compound & case & method & average bond length for the stretching mode [angstrom] \\
\hline
α-cristobalite SiO2(101) with 4.9 single silanols per nm² & band of the Si-O stretch of OH bonded to Si (mixed with the motion of the slab's own bonds; one mode per cell) at the reacting site before the step O-HfCl3* + H2S → O-HfCl2(SH)* + HCl (earlier: HfCl4 binds at O-H and loses Cl as HCl), 1.6 nm² cell & DFT (PBEsol) & 1.628 \\